Simulation summary

We ran r2SCAN on the (212) surface of Hf7N8 (P-1) and found that its surface energy is 1.6 J/m2.
When AgBi₃Pd₁₂(001) surface (P4/mmm, No. 123) is calculated with r2SCAN, the surface energy is 1.1 J/m2.
When NbTe₃(001) surface (P2₁/m, No. 11) is calculated with rev-vdW-DF2, the surface energy is 0.2 J/m2.
We ran r2SCAN on the (011) surface of Ag16ScGa15Se24S8 (P1) (remark: perhaps lowered by a distortion) and found that its surface energy is 0.5 J/m2.
We ran r2SCAN on AlRh₆Ti₅(001) surface (Immm, No. 71) and found that its surface energy is 2.2 J/m2.
When the (11-1) surface of Zr3Sn4Sb2 (C2) is calculated with r2SCAN, the surface energy is 1.0 J/m2.
We ran LDA on the (110) surface of AcTe (Fm-3m) and found that its surface energy is 0.8 J/m2.
We ran r2SCAN+rVV10 on BiCd₂P₃Si₂(301̄) surface (C2, No. 5) and found that its surface energy is 0.7 J/m2.
We ran r2SCAN on L10 PdZn(211) surface (P4/mmm, No. 123) and found that its surface energy is 1.6 J/m2.
We ran r2SCAN on the (114) surface of B16SbAs8P7 (I-4) and found that its surface energy is 1.7 J/m2.
When CeCuGe(101̄3) surface (P6₃/mmc, No. 194) is calculated with r2SCAN, the surface energy is 1.3 J/m2.
When NiRh₃(213) surface (I4/mmm, No. 139) is calculated with PBEsol, the surface energy is 2.7 J/m2.
When InS₆Sm₃(310) surface (Pnnm, No. 58) is calculated with r2SCAN (remark: perhaps lowered by a distortion), the surface energy is 0.8 J/m2.
When the (120) surface of CdZn4Te5 (I-4) is calculated with r2SCAN, the surface energy is 0.3 J/m2.
We ran r2SCAN on Ga₃N₄Y(010) surface (Cm, No. 8) and found that its surface energy is 1.1 J/m2.
We ran r2SCAN on Li₂O₄SnSr(001) surface (I4̄2m, No. 121) and found that its surface energy is 0.8 J/m2.